DFT results

1. reduced-density amorphous InGaZnO₄ (ρ = 5.24 g cm⁻³), O vacancy (charge +1; the missing O was bonded to 2 Ga and 2 Zn; nearest metals Ga at 1.7 Å, Zn at 2.1 Å, Zn at 2.3 Å, Ga at 2.6 Å and Zn at 3.5 Å): HSE06 on r2SCAN geometries (remark: not checked against measurements; a learned potential made the glass; the structure isn't a minimum in HSE06; this form is never the stable one in HSE06) overall ESR hyperfine broadening from In, Ga and H nuclei (standard deviation σ) 78.2 mT, root-mean-square width of the entire electron spin resonance spectrum arising from indium, gallium and hydrogen hyperfine interactions (neglecting the nucleus that broadens it most) 18.9 mT, PR_spin (fraction of cell, ≈170 atoms) 0.033